Computed values

cubic FGaH (space group F-43m, no. 216), at 12 GPa by PBE => unit-cell edge length a 5.006 Å, D_calc 4.751 g/cc, mean nearest-neighbor separation 2.168 Å, average Ga-site bond length (8 nearest neighbors) 2.168 Å
rhombohedral K3O4RbSe (space group R3m, no. 160) by PBE => heat of formation -1.1 eV/atom
rhombohedral Cl3Ge2N3Zn2 (space group R3, no. 146) by PBEsol+D3 (remark: doubtful: it includes the strain energy of another functional's geometry) => heat of formation -0.5 eV/atom
SiH (space group P-3m1), -3% biaxial strain in the (0001) plane by PET-MAD-S 1.6+D3(BJ) (machine-learned potential) => elastic strain energy 12.49 meV atom⁻¹, mean in-plane stress σ∥ (positive = tensile) -4.099 GPa
orthorhombic FH7Mg4 (space group Amm2, no. 38) by GW (G0W0 from PBE) => computed E_gap 6.3 eV
trigonal HfN3Nb2 (space group P-3m1, no. 164) by PBEsol => heat of formation -1.5 eV/atom
2H-Se2W, +0.75% biaxial strain in the (0001) plane by LDA => computed E_gap 0.9 eV [measured: Se2W (P63/mmc): band gap = 1.2 eV (n-type)]
NbSiO4 (space group Cmmm) by LDA (remark: doubtful: it includes the strain energy of another functional's geometry) => heat of formation -3.0 eV/atom